Calculated properties

freestanding (100)-oriented film of rocksalt MgO (Fm-3m, 8 cation layers thick), (2×2) surface cell of 35 Å², 5 H<sub>2</sub>O adsorbed per side by r2SCAN on r2SCAN+rVV10 geometries (remark: the same calculation in r2SCAN+rVV10 missed its lab check) → surface energy (mean of both faces, relative to the crystal and free H2O at 0 K) -0.9 J/m², energy change from the bare film (per H2O taken up, negative if favorable) -0.883 eV
3-hexyne adsorbed on Co(0001), with a full layer of H in fcc hollows, coverage 1.19 per nm², reacted: C6H12 (with H2 from the surface, unbound) by rev-vdW-DF2 (remark: not checked against measurements; other products may be lower) → reactive adsorption energy from the gas (negative if exothermic) -1.61 eV
surface reaction Rh(cyclo[CCHCHCHCH])(C<sub>2</sub>H<sub>4</sub>)<sub>2</sub>_ads → Rh(C<sub>2</sub>H<sub>4</sub>)<sub>2</sub>_ads + cyclo[CCHCHCHCH]_ads on Rh(111) by optB88-vdW//rev-vdW-DF2 (remark: the same calculation in rev-vdW-DF2 missed its lab check; the saddle has no imaginary mode on a rigid slab; the top lies below the separated reactants or products) → activation barrier from the adsorbed reactant 0.45 eV
isolated neutral Te–W atom pair, lowest potential curve found, separated-atom asymptote set to zero by scalar-relativistic LDA (remark: not checked against measurements) → interaction energy (0.9 Å apart) 463.2 eV, interaction energy (1 Å apart) 294.1 eV
non-crystalline TiO<sub>2</sub> with 4.1 surface OH groups per square nanometer, dimethylbis(methylcyclopentadienyl)hafnium adsorbed, A = 1.46 nm² per cell by transition-state theory on optB88-vdW//r2SCAN+rVV10 (remark: not checked against measurements; one patch of a glass that a learned potential made) → Arrhenius activation energy of molecular desorption (250 °C) 1.32 eV, log10 of the rate constant of molecular desorption in s⁻¹ (150 °C) 2.5, log10 of the rate constant of molecular desorption in s⁻¹ (250 °C) 5.5, log10 of the rate constant of molecular desorption in s⁻¹ (350 °C) 7.5, log10 of the rate constant of molecular desorption in s⁻¹ (450 °C) 9.0
overlayer of Al<sub>2</sub>O<sub>3</sub> on (001)-oriented In<sub>0.5</sub>Ga<sub>0.5</sub>As terminated by cations, mean line of the regular Al atoms inside the amorphous Al2O3 in a stack by r2SCAN ΔSCF on HSE06 geometries (remark: one small model of the interface; the alloy is an ordered stand-in) → core-level Al 2p binding energy (from the valence band maximum of In0.5Ga0.5As, calibrated to one measured line) 74.25 eV
tetragonal Hf1 O2 (space group P4<sub>2</sub>/nmc), interstitial tungsten atom by r2SCAN with HSE06 band edges (remark: a lower state may be missing; such peaks were too low in GaN) → emission peak if radiative (hole capture at charge +3) 1.71 eV
gaseous SiMe3F⁺, doublet, cation of: fluorotrimethylsilane by ωB97X-D3(BJ) → shortest Si-C distance (center to ligand) 1.827 Å, longest Si-C distance (center to ligand) 2.201 Å, Si-F distance 1.574 Å, smallest C-Si-C angle 101 degrees, largest C-Si-C angle 124 degrees, smallest C-Si-F angle 97 degrees
gaseous CF3CH=CHCF3, name: (E)-1,1,1,4,4,4-hexafluoro-2-butene by CCSD(T)//ωB97X-D3(BJ) (remark: not checked against measurements) → anion vertical detachment energy 1.06 eV
process that consumes MoO<sub>2</sub>Cl<sub>2</sub>(g) and 5 SiH<sub>4</sub>(g) to deposit MoSi<sub>2</sub>(s) and evolve SiCl<sub>2</sub>(g), 2 SiO(g) and 10 H<sub>2</sub>(g) by rev-vdW-DF2 (remark: this method missed its lab check, putting depositions too far uphill) → electronic reaction energy 1.11 eV, reaction free energy with each gas at 1 bar (200 °C) -3.15 eV, reaction free energy with each gas at 1 bar (300 °C) -3.95 eV, reaction free energy with each gas at 1 bar (400 °C) -4.77 eV
amorphous InGaZnO4 of low density (5.24 g/cm³), O atom (bonded to 1 In, 1 Ga and 1 Zn at 1.86 to 2.15 Å), defect-free, quenched sample 7 by r2SCAN with semicore states (remark: such values missed their lab check; a learned potential made the glass) → quadrupole coupling C_Q of ¹⁷O 3.36 MHz
NH adsorbed on Ru(0001) precovered with 5.9 NH per nm², 1.02 nm² cell by rev-vdW-DF2 → shortest bond from adsorbate N to surface Ru 2.02 Å, N-H bond length within the adsorbate 1.02 Å
Fe/1H-MoSe<sub>2</sub> monolayer with one upper-face Se monovacancy (one Fe atom, no substrate) by rev-vdW-DF2 on r2SCAN+rVV10 geometries (remark: the same calculation in r2SCAN+rVV10 missed its lab check) → binding energy (at its deepest site, against the free atom, positive if bound) 3.77 eV, energy relative to the free atom (at the transition state for passing through) -1.09 eV, energy relative to an adatom on the pristine sheet (at its deepest site) -1.91 eV, energy relative to an adatom on the pristine sheet (at the transition state for passing through) 0.76 eV
isolated neutral Xe–Au atom pair, Φ = V/V<sub>C</sub>, with V<sub>C</sub> the bare-nucleus Coulomb repulsion, lowest electronic state found by scalar-relativistic r2SCAN (remark: not checked against measurements) → screening function (0.4 Å apart) 0.0587, screening function (0.45 Å apart) 0.0462, screening function (0.5 Å apart) 0.0372, screening function (0.6 Å apart) 0.0250, screening function (0.7 Å apart) 0.0169, screening function (0.8 Å apart) 0.0117
an adatom of Se on the Se face on free-standing monolayer WSSe (Janus 2H) by rev-vdW-DF2 (remark: such values missed their lab check) → transition level above valence band (0/-1) 1.82 eV, transition level below conduction band (0/-1) -0.07 eV, transition level relative to the vacuum level (0/-1) -3.82 eV
InP (F-43m) with Be on 6.25% of the In sites (1.2×10²¹ cm⁻³), periodic array of neutral dopants, at the undoped r2SCAN+rVV10 lattice, no spin-orbit coupling by HSE06 on r2SCAN geometries (remark: not checked against measurements) → dopant scattering potential for holes (rms matrix element times cell volume, between states 0.76 Å⁻¹ apart and 0.25 eV from the band edge) 6 eV Å³
single hafnium atom substituted into the iridium lattice 4.4 Å beneath the (111) face by RPBE on rescaled rev-vdW-DF2 geometries (remark: the same calculation in rev-vdW-DF2 missed its lab check on pure metals) → substitution energy (Hf taken from solid Hf, Ir returned to solid Ir) -2.35 eV
solid Sr(thd)2(thf)4, molecular crystal, SG C2/c, 2 f.u./primitive cell by r2SCAN+rVV10//rev-vdW-DF2 (remark: the same calculation in rev-vdW-DF2 missed its lab check on differences between like compounds) → static sublimation energy (no vibrations) 210.1 kJ/mol, sublimation enthalpy at 298 K (estimated as the static energy minus 2RT) 205.1 kJ/mol
interstitial-type H defect near the boundary of non-crystalline HfO<sub>2</sub> on non-crystalline InGa<sub>3</sub>Zn<sub>2</sub>O<sub>8</sub>, distance to interface 2 = 3.8 Å, in a-HfO<sub>2</sub>, CN(O) = 1 at q = +1, CN(Hf) = 3 at q = -1 by HISS (remark: one site in one model; shallow levels aren't counted) → stable charge across the gap of amorphous InGa3Zn2O8 1 e
reaction Ni(EtCp)* → Ni* + (EtCp)* on Al/Ni-terminated NiAl(110) by r2SCAN+rVV10//rev-vdW-DF2 (remark: this method puts whole depositions too far uphill) → reaction energy (each species adsorbed separately) 1.56 eV
adsorbate-free Si(100) with buckled Si-Si dimers in a p(2×2) arrangement, C atom (bonded to H, 2 C and Zr; one of 5 alike) of intact adsorbed ZrCp(NMe2)3, adsorption density 0.85 nm⁻² by r2SCAN ΔSCF on r2SCAN+rVV10 geometries (remark: not checked against measurements; partly dissociated, with a bond stretched by over 18%; less sure, as electrons probably drifted into a level that the hole pulls down) → core-level C 1s binding-energy shift (relative to C bonded to H, 2 C and Zr in gaseous ZrCp(NMe2)3) 0.50 eV, final-state (screening) part of the C 1s shift (relative to C bonded to H, 2 C and Zr in gaseous ZrCp(NMe2)3) -1.44 eV
gaseous SiHF2Cl, name: chlorodifluorosilane by ωB97M-V without VV10//ωB97X-D3(BJ) → dipole moment 1.21 D, mean static electronic polarizability 5.62 Å³
bare cubic TaN(100), distorted, surface Ta atom (bonded to H and 5 N; 0.5 Å below the adsorbate-free surface's top heavy atom) beside reacted AsH3 (split into AsH2 (on Ta) and H (on Ta)), coverage 0.65 per nm² by r2SCAN ΔSCF on r2SCAN+rVV10 geometries (remark: its lab check passed, but had no case like this; the thin slab distorts; the surface is metastable, as it has a lower form; the slab is probably too thin, so it may be 0.4 eV off; other products may be lower) → core-level Ta 4f7/2 binding-energy shift (relative to the substrate's own line) -0.16 eV, initial-state part of the Ta 4f7/2 shift (relative to the substrate's own line) -0.32 eV, final-state (screening) part of the Ta 4f7/2 shift (relative to the substrate's own line) 0.16 eV
hydroxylated monoclinic ZrO2(-111), with 4.5 bridging OH per nm², reaction [C4H9O]* + Ru(tmm)(CO)3 → [C4H9O]Ru(tmm)(CO)2* + CO (Ru(tmm)(CO)3 = tricarbonyl(trimethylenemethane)ruthenium) at a full inhibitor layer of butanal (bound by butanal + H* → C4H9O*; 3.0 per nm²), less one molecule per cell,, 1.33 nm² cell, gas at 10 Pa by transition-state theory on HSE06-D3(BJ)//r2SCAN+rVV10 (remark: not checked against measurements; an unconfirmed saddle; the separated products may be too high; with estimated vibrations) → log10 of the net rate per site in s⁻¹, ignoring competing reactions (150 °C) -14.5, log10 of the net rate per site in s⁻¹, ignoring competing reactions (250 °C) -12.0, log10 of the net rate per site in s⁻¹, ignoring competing reactions (350 °C) -10.2